Relaxed structures from a DFT study of Sn on Si's site at the C core of the Lomer edge dislocation in SiC (F-43m)

They can include metastable forms and reference structures, such as a clean host or a free molecule. Learned potentials proposed many of the starting structures, and made any amorphous part.

The defect in the dipole's cell (C280Si279Sn), relaxed in r2SCAN:
560
Lattice="15.3561 -15.482 -1.5404 15.3562 15.482 1.5401 0 0 12.3218" pbc="T T T"
C 23.544 -3.794 -0.131
Si 15.322 -13.816 0
C 16.973 -12.724 0
C 13.924 -12.646 0
Si 15.749 -9.396 0
Si 18.828 -9.444 0
Si 12.738 -9.319 0
Si 9.729 -9.207 0
C 20.43 -8.357 -0.001
C 14.276 -8.265 0
C 17.314 -8.305 0
C 8.187 -8.196 0
C 11.27 -8.208 0
Si 6.65 -5.163 0
Si 9.725 -5.163 0
Si 12.733 -5.073 0
Si 15.728 -4.99 0
Si 18.817 -4.95 0
Si 21.959 -4.904 -0.021
Si 25.128 -4.904 -0.021
C 8.187 -4.178 0
C 5.179 -4.06 0
C 11.195 -4.06 0
C 14.161 -3.907 0
C 17.209 -3.86 0
C 20.334 -3.789 0.001
C 26.753 -3.79 0.001
Si 7.038 -1.041 0
Si 9.336 -1.041 0.001
Si 4.181 -0.678 0
Si 12.193 -0.677 0
Si 1.134 -0.581 0
Si 15.241 -0.581 0
Si 18.335 -0.508 -0.003
Si 28.752 -0.508 -0.003
Si 21.487 -0.322 -0.018
Si 25.6 -0.321 -0.018
C 15.078 -14.902 1.541
Si 14.078 -11.56 1.542
Si 17.126 -11.631 1.541
C 18.76 -10.562 1.54
C 15.667 -10.488 1.541
C 12.679 -10.373 1.54
Si 8.187 -7.184 1.54
Si 11.272 -7.187 1.54
Si 14.286 -7.196 1.54
Si 17.324 -7.193 1.54
Si 20.434 -7.207 1.54
Si 23.543 -7.212 1.54
C 6.641 -6.177 1.54
C 9.734 -6.177 1.54
C 12.777 -6.119 1.54
C 15.786 -6.083 1.54
C 18.865 -6.077 1.54
C 21.987 -6.04 1.54
Si 8.187 -3.176 1.54
Si 5.253 -3.018 1.54
Si 11.121 -3.018 1.54
Si 14.031 -2.822 1.54
Si 17.073 -2.757 1.54
Si 20.195 -2.657 1.54
Si 26.892 -2.657 1.54
Sn 23.544 -2.425 1.54
C 6.773 -2.05 1.54
C 9.602 -2.05 1.541
C 3.935 -1.759 1.54
C 12.439 -1.759 1.54
C 15.449 -1.668 1.54
C 18.52 -1.604 1.54
C 28.567 -1.604 1.54
C 21.575 -1.371 1.54
C 25.512 -1.37 1.54
Si 6.237 1.434 1.54
Si 10.138 1.434 1.54
Si 3.052 1.598 1.54
Si 13.323 1.598 1.54
Si 16.409 1.666 1.54
Si 19.425 1.77 1.54
Si 27.662 1.771 1.54
Si 22.255 2.088 1.54
Si 24.832 2.089 1.54
C 8.187 2.407 1.54
C 4.782 2.654 1.54
C 11.593 2.654 1.54
C 14.758 2.758 1.54
C 17.807 2.835 1.54
C 20.699 3.049 1.54
C 26.388 3.05 1.54
C 23.544 3.325 1.54
Si 6.622 5.942 1.54
Si 9.753 5.942 1.54
Si 12.903 6.037 1.54
Si 15.982 6.086 1.54
Si 18.993 6.163 1.54
Si 22.002 6.275 1.54
C 8.187 7.106 1.54
C 11.301 7.125 1.54
C 14.417 7.177 1.54
C 17.454 7.217 1.54
C 20.461 7.274 1.54
Si 18.998 10.409 1.54
Si 12.914 10.532 1.54
Si 16.003 10.492 1.54
C 14.522 11.622 1.54
C 17.57 11.575 1.54
Si 15.32 -13.817 3.082
C 16.972 -12.724 3.081
C 13.924 -12.645 3.084
Si 15.748 -9.396 3.081
Si 18.827 -9.444 3.08
Si 12.738 -9.319 3.081
Si 9.729 -9.207 3.081
C 20.43 -8.357 3.081
C 14.276 -8.265 3.081
C 17.314 -8.305 3.081
C 8.187 -8.195 3.081
C 11.27 -8.207 3.081
Si 6.65 -5.163 3.08
Si 9.725 -5.163 3.081
Si 12.733 -5.073 3.081
Si 15.728 -4.99 3.081
Si 18.817 -4.95 3.081
Si 21.959 -4.904 3.101
Si 25.128 -4.904 3.101
C 8.187 -4.178 3.08
C 5.179 -4.06 3.08
C 11.195 -4.06 3.081
C 14.161 -3.907 3.08
C 17.209 -3.86 3.08
C 20.334 -3.789 3.079
C 26.753 -3.79 3.079
Si 7.038 -1.041 3.08
Si 9.336 -1.041 3.081
Si 4.181 -0.678 3.081
Si 12.193 -0.677 3.081
Si 1.134 -0.581 3.081
Si 15.241 -0.581 3.081
Si 18.335 -0.508 3.083
Si 28.752 -0.508 3.083
Si 21.489 -0.323 3.098
Si 25.598 -0.322 3.098
C 5.899 0.376 3.08
C 10.475 0.376 3.081
C 2.804 0.515 3.081
C 13.571 0.515 3.081
C 16.653 0.58 3.081
C 19.733 0.694 3.092
C 27.355 0.695 3.092
C 22.72 1.07 3.082
C 24.368 1.071 3.082
Si 8.187 3.575 3.081
Si 4.908 3.76 3.081
Si 11.466 3.76 3.081
Si 14.605 3.851 3.081
Si 17.653 3.922 3.082
Si 20.608 4.101 3.081
Si 26.479 4.102 3.081
Si 23.544 4.289 3.081
C 6.596 4.78 3.081
C 9.778 4.78 3.081
C 12.97 4.92 3.081
C 16.064 4.994 3.081
C 19.053 5.108 3.081
C 22.013 5.27 3.081
C 25.074 5.27 3.081
Si 11.297 8.275 3.081
Si 14.407 8.288 3.081
Si 17.445 8.285 3.08
Si 20.459 8.295 3.08
C 9.744 9.442 3.081
C 12.866 9.405 3.081
C 15.945 9.399 3.08
C 18.954 9.363 3.08
Si 14.658 12.725 3.08
Si 17.699 12.66 3.08
C 16.282 13.814 3.08
C 23.544 -3.793 3.211
C 15.07 -14.905 4.621
Si 14.077 -11.56 4.623
Si 17.125 -11.632 4.621
C 18.76 -10.563 4.621
C 15.667 -10.488 4.622
C 12.678 -10.373 4.621
Si 8.187 -7.183 4.621
Si 11.272 -7.187 4.621
Si 14.286 -7.196 4.621
Si 17.324 -7.193 4.621
Si 20.43 -7.214 4.626
Si 23.543 -7.218 4.625
C 6.641 -6.177 4.621
C 9.734 -6.177 4.621
C 12.777 -6.119 4.621
C 15.786 -6.083 4.621
C 18.865 -6.077 4.621
C 21.977 -6.057 4.633
Si 8.187 -3.176 4.621
Si 5.251 -3.018 4.621
Si 11.123 -3.017 4.621
Si 14.038 -2.822 4.621
Si 17.092 -2.758 4.62
Si 20.25 -2.667 4.62
Si 26.837 -2.667 4.62
C 6.772 -2.05 4.62
C 9.603 -2.05 4.621
C 3.932 -1.759 4.621
C 12.443 -1.759 4.621
C 15.46 -1.67 4.62
C 18.553 -1.609 4.62
C 28.535 -1.609 4.62
C 21.76 -1.477 4.617
C 25.328 -1.476 4.617
Si 6.237 1.434 4.621
Si 10.138 1.434 4.621
Si 3.051 1.598 4.621
Si 13.324 1.598 4.621
Si 16.411 1.665 4.622
Si 19.425 1.771 4.628
Si 27.662 1.771 4.628
Si 22.254 2.09 4.623
Si 24.833 2.09 4.623
C 8.187 2.407 4.621
C 4.781 2.654 4.621
C 11.593 2.654 4.621
C 14.759 2.758 4.621
C 17.807 2.836 4.624
C 20.699 3.051 4.622
C 26.389 3.051 4.622
C 23.544 3.326 4.622
Si 6.622 5.942 4.621
Si 9.753 5.942 4.621
Si 12.903 6.037 4.621
Si 15.983 6.086 4.621
Si 18.993 6.163 4.621
Si 22.002 6.275 4.621
C 8.187 7.106 4.622
C 11.301 7.125 4.621
C 14.417 7.177 4.621
C 17.455 7.217 4.621
C 20.461 7.274 4.621
Si 18.998 10.409 4.621
Si 12.914 10.532 4.621
Si 16.002 10.492 4.621
C 14.522 11.622 4.62
C 17.57 11.575 4.621
Si 23.544 -2.558 4.653
Si 15.316 -13.819 6.161
C 16.969 -12.726 6.161
C 13.918 -12.65 6.161
Si 15.749 -9.395 6.161
Si 18.826 -9.447 6.162
Si 12.738 -9.318 6.161
Si 9.729 -9.206 6.161
C 20.428 -8.362 6.164
C 14.277 -8.264 6.161
C 17.314 -8.305 6.161
C 8.187 -8.194 6.161
C 11.27 -8.207 6.161
Si 6.649 -5.162 6.161
Si 9.726 -5.162 6.161
Si 12.734 -5.072 6.161
Si 15.73 -4.989 6.161
Si 18.819 -4.95 6.161
Si 21.963 -4.887 6.165
Si 25.124 -4.887 6.165
C 8.187 -4.178 6.161
C 5.178 -4.06 6.161
C 11.196 -4.059 6.161
C 14.163 -3.907 6.161
C 17.213 -3.86 6.161
C 20.338 -3.792 6.161
C 26.75 -3.792 6.161
C 23.544 -3.698 6.183
Si 7.038 -1.041 6.16
Si 9.336 -1.041 6.161
Si 4.178 -0.678 6.161
Si 12.196 -0.678 6.161
Si 1.127 -0.583 6.161
Si 15.248 -0.583 6.161
Si 18.352 -0.514 6.161
Si 28.735 -0.514 6.161
Si 21.548 -0.363 6.161
Si 25.54 -0.363 6.161
C 5.898 0.376 6.161
C 10.476 0.376 6.161
C 2.8 0.514 6.161
C 13.574 0.515 6.161
C 16.661 0.577 6.161
C 19.756 0.677 6.162
C 27.331 0.678 6.161
C 22.724 1.07 6.161
C 24.363 1.07 6.161
Si 8.187 3.575 6.161
Si 4.908 3.759 6.161
Si 11.467 3.759 6.161
Si 14.606 3.85 6.161
Si 17.654 3.922 6.163
Si 20.608 4.102 6.162
Si 26.479 4.103 6.162
Si 23.544 4.29 6.162
C 6.596 4.78 6.161
C 9.779 4.78 6.161
C 12.971 4.919 6.161
C 16.064 4.994 6.162
C 19.053 5.109 6.162
C 22.013 5.271 6.162
C 25.074 5.271 6.162
Si 11.301 8.268 6.167
Si 14.407 8.288 6.161
Si 17.445 8.286 6.161
Si 20.459 8.295 6.161
C 9.754 9.425 6.173
C 12.866 9.405 6.162
C 15.945 9.399 6.161
C 18.954 9.363 6.161
Si 14.639 12.724 6.161
Si 17.693 12.66 6.161
C 16.27 13.812 6.161
C 15.07 -14.905 7.701
Si 14.077 -11.56 7.699
Si 17.124 -11.633 7.701
C 18.758 -10.565 7.701
C 15.666 -10.488 7.7
C 12.678 -10.373 7.701
Si 8.187 -7.183 7.701
Si 11.272 -7.186 7.701
Si 14.287 -7.196 7.701
Si 17.325 -7.193 7.701
Si 20.432 -7.21 7.701
Si 23.543 -7.214 7.701
C 6.641 -6.177 7.701
C 9.734 -6.177 7.701
C 12.777 -6.118 7.701
C 15.787 -6.083 7.701
C 18.866 -6.077 7.701
C 21.986 -6.043 7.701
Si 8.187 -3.175 7.701
Si 5.251 -3.018 7.701
Si 11.124 -3.017 7.701
Si 14.039 -2.822 7.701
Si 17.095 -2.758 7.701
Si 20.255 -2.667 7.701
Si 26.832 -2.667 7.701
Si 23.543 -2.541 7.701
C 6.771 -2.05 7.701
C 9.603 -2.05 7.702
C 3.93 -1.759 7.701
C 12.444 -1.759 7.701
C 15.463 -1.67 7.701
C 18.557 -1.611 7.701
C 28.53 -1.61 7.701
C 21.769 -1.479 7.701
C 25.318 -1.479 7.701
Si 6.236 1.434 7.701
Si 10.139 1.434 7.701
Si 3.049 1.597 7.701
Si 13.326 1.597 7.701
Si 16.415 1.663 7.701
Si 19.436 1.761 7.701
Si 27.651 1.761 7.701
Si 22.254 2.086 7.701
Si 24.833 2.086 7.701
C 8.187 2.406 7.701
C 4.78 2.653 7.701
C 11.595 2.653 7.701
C 14.762 2.756 7.701
C 17.813 2.832 7.701
C 20.7 3.049 7.701
C 26.387 3.05 7.701
C 23.544 3.323 7.701
Si 6.621 5.94 7.702
Si 9.754 5.94 7.702
Si 12.905 6.035 7.702
Si 15.982 6.086 7.701
Si 18.993 6.164 7.701
Si 22.002 6.276 7.701
C 8.187 7.102 7.703
C 11.303 7.12 7.704
C 14.417 7.177 7.701
C 17.454 7.218 7.701
C 20.461 7.275 7.701
Si 18.997 10.41 7.701
Si 12.912 10.532 7.701
Si 16 10.493 7.701
C 14.517 11.622 7.701
C 17.568 11.575 7.701
Si 15.32 -13.817 9.24
C 16.972 -12.725 9.241
C 13.924 -12.645 9.238
Si 15.748 -9.396 9.241
Si 18.826 -9.447 9.24
Si 12.738 -9.319 9.241
Si 9.729 -9.207 9.241
C 20.427 -8.362 9.238
C 14.276 -8.265 9.241
C 17.313 -8.306 9.241
C 8.187 -8.195 9.241
C 11.27 -8.207 9.241
Si 6.649 -5.162 9.242
Si 9.726 -5.162 9.242
Si 12.734 -5.072 9.241
Si 15.73 -4.989 9.241
Si 18.819 -4.95 9.241
Si 21.963 -4.887 9.237
Si 25.124 -4.887 9.237
C 8.187 -4.178 9.241
C 5.178 -4.06 9.241
C 11.196 -4.059 9.242
C 14.163 -3.907 9.241
C 17.213 -3.86 9.241
C 20.337 -3.792 9.241
C 26.75 -3.792 9.241
C 23.544 -3.698 9.218
Si 7.038 -1.041 9.241
Si 9.336 -1.041 9.242
Si 4.178 -0.678 9.241
Si 12.196 -0.678 9.241
Si 1.127 -0.582 9.241
Si 15.248 -0.583 9.241
Si 18.352 -0.514 9.241
Si 28.735 -0.513 9.241
Si 21.548 -0.364 9.241
Si 25.54 -0.363 9.241
C 5.898 0.376 9.241
C 10.476 0.376 9.242
C 2.8 0.514 9.241
C 13.574 0.515 9.241
C 16.661 0.577 9.241
C 19.756 0.677 9.241
C 27.331 0.678 9.241
C 22.724 1.07 9.241
C 24.363 1.07 9.241
Si 8.187 3.573 9.241
Si 4.907 3.758 9.241
Si 11.468 3.758 9.241
Si 14.607 3.849 9.241
Si 17.654 3.922 9.239
Si 20.609 4.102 9.24
Si 26.479 4.102 9.24
Si 23.544 4.29 9.24
C 6.596 4.777 9.241
C 9.779 4.777 9.241
C 12.973 4.917 9.241
C 16.065 4.994 9.24
C 19.053 5.109 9.241
C 22.013 5.271 9.241
C 25.074 5.271 9.241
Si 11.299 8.272 9.241
Si 14.406 8.288 9.241
Si 17.444 8.286 9.241
Si 20.459 8.295 9.241
C 9.745 9.438 9.241
C 12.865 9.405 9.241
C 15.944 9.399 9.241
C 18.954 9.363 9.241
Si 14.636 12.724 9.241
Si 17.691 12.66 9.241
C 16.268 13.812 9.241
Si 23.544 -2.558 10.749
C 15.078 -14.902 10.781
Si 14.078 -11.56 10.78
Si 17.125 -11.632 10.781
C 18.76 -10.563 10.781
C 15.667 -10.488 10.781
C 12.679 -10.374 10.781
Si 8.187 -7.184 10.782
Si 11.272 -7.187 10.782
Si 14.286 -7.196 10.781
Si 17.324 -7.194 10.781
Si 20.43 -7.214 10.776
Si 23.543 -7.218 10.777
C 6.641 -6.177 10.782
C 9.734 -6.177 10.782
C 12.777 -6.119 10.782
C 15.786 -6.083 10.781
C 18.865 -6.077 10.781
C 21.977 -6.057 10.769
Si 8.187 -3.176 10.782
Si 5.251 -3.018 10.782
Si 11.123 -3.017 10.782
Si 14.038 -2.822 10.782
Si 17.092 -2.758 10.782
Si 20.25 -2.666 10.782
Si 26.837 -2.666 10.782
C 6.772 -2.05 10.781
C 9.603 -2.05 10.782
C 3.932 -1.759 10.782
C 12.443 -1.759 10.782
C 15.46 -1.67 10.782
C 18.552 -1.609 10.782
C 28.535 -1.609 10.782
C 21.76 -1.476 10.785
C 25.328 -1.476 10.785
Si 6.237 1.434 10.782
Si 10.138 1.434 10.782
Si 3.051 1.597 10.781
Si 13.324 1.597 10.781
Si 16.411 1.665 10.78
Si 19.425 1.771 10.774
Si 27.662 1.771 10.774
Si 22.254 2.089 10.78
Si 24.833 2.09 10.779
C 8.187 2.406 10.782
C 4.781 2.653 10.782
C 11.594 2.653 10.782
C 14.759 2.757 10.781
C 17.807 2.836 10.778
C 20.699 3.051 10.78
C 26.389 3.051 10.78
C 23.544 3.326 10.78
Si 6.621 5.939 10.78
Si 9.754 5.939 10.78
Si 12.905 6.035 10.78
Si 15.983 6.085 10.781
Si 18.993 6.163 10.781
Si 22.002 6.275 10.781
C 8.187 7.102 10.779
C 11.303 7.12 10.779
C 14.417 7.176 10.781
C 17.455 7.217 10.781
C 20.461 7.274 10.781
Si 18.997 10.41 10.782
Si 12.912 10.532 10.782
Si 16 10.493 10.782
C 14.518 11.622 10.782
C 17.568 11.575 10.782
C 5.899 0.376 12.322
C 10.475 0.376 12.322
C 2.804 0.515 12.322
C 13.571 0.515 12.322
C 16.653 0.58 12.321
C 19.732 0.694 12.31
C 27.355 0.695 12.31
C 22.72 1.07 12.32
C 24.368 1.071 12.32
Si 8.187 3.575 12.322
Si 4.908 3.759 12.322
Si 11.467 3.759 12.322
Si 14.606 3.85 12.322
Si 17.653 3.922 12.321
Si 20.608 4.101 12.321
Si 26.479 4.101 12.321
Si 23.544 4.289 12.321
C 6.596 4.78 12.322
C 9.778 4.78 12.322
C 12.971 4.919 12.322
C 16.064 4.994 12.322
C 19.053 5.108 12.322
C 22.013 5.27 12.321
C 25.074 5.27 12.321
Si 11.301 8.267 12.316
Si 14.407 8.288 12.322
Si 17.445 8.285 12.322
Si 20.459 8.295 12.322
C 9.754 9.425 12.31
C 12.866 9.404 12.321
C 15.945 9.399 12.321
C 18.954 9.363 12.322
Si 14.639 12.724 12.322
Si 17.693 12.66 12.322
C 16.27 13.812 12.322
